Computed values

formula; space group; case; functional; remark; result
barium silver gallium germanide (BaAg2GaGe); P4/nmm, #129; -; HSEsol; doubtful; electronic density of states near the Fermi level (within about 0.2 eV) 0.411 states/eV per atom
Sc-Hf-Co compound ScHfCo2; P4/mmm, #123; (110) facet, 8.8 Å thick; HISS; -; net spin moment 0.28 μB/atom
zirconium tin platinum selenide (ZrSn2PtSe8); C2, #5; two-dimensional structure, 1-layer-thick film; r²SCAN+rVV10; -; average electron effective mass 0.53 m_e
cubic Laves phase TiCo2; -; -; SOGGA; -; electronic density of states near the Fermi level (within about 0.4 eV) 1.382 states/eV per atom
scandium indium aluminum nitride (Sc6InAlN8); Cm, #8; Vac(Sc)^0 center (site 4 of 6), 32 atoms/cell; r2SCAN; -; "mean radial shift ⟨Δr⟩ of the defect's first neighbours (negative if inward) 0.148 angstrom; largest atomic shift in the host crystal 0.183 angstrom"
Mg4La4N4S3O; Cm, #8; -; PBEsol; -; cell volume per atom 18.6 A^3/atom
K2PbSeTe; P-1, #2; Au(Pb) center, sublattice concentration 1/6; DD-RSH-CAM; -; "computed widest gap in the density of states around EF 1.124 eV; computed E_LUMO − E_HOMO 0.923 eV; total magnetization of the cell 1 μB; largest local magnetic moment (spin contribution) 0.177 μB"
Cd4HgS4Te; Cm, #8; -; PBEsol; -; bulk modulus K 56 GPa
magnesium vanadium gallium carbide (MgV4GaC2); P-6m2, #187; -; PET-OMAD-S (machine-learned potential); without LO-TO splitting; maximum zone-center phonon frequency (no LO-TO splitting) 711 cm-1
MgVRu2; P4/mmm; -; PET-MAD-S 1.6 (machine-learned potential); -; lowest zone-centre optic mode frequency (negative when imaginary) 120.0 cm-1
rubidium calcium bromide (Rb4CaBr6); R-3c, #167; Vac(Rb)^0 center (6-fold site), 44 atoms/cell; r2SCAN; -; "mean radial shift ⟨Δr⟩ of the defect's first neighbours (negative if inward) 0.025 angstrom; largest atomic shift in the host crystal 0.093 angstrom"
HfVS2Te2; P2/m, #10; -; HSE06+D3(BJ); -; "electronic density of states near the Fermi level (within about 0.4 eV) 0.301 states/eV per atom; near-EF spin polarization 43.41 %; largest local magnetic moment (spin contribution) 1.729 μB"